Computed values

We ran HSE06 on Cd(IO3)F (P212121) and found that its electronic permittivity is 3.34, its lowest optical vibration at Γ is 55 cm⁻¹ and its highest vibration at Γ, with the longitudinal shift is 838 cm⁻¹.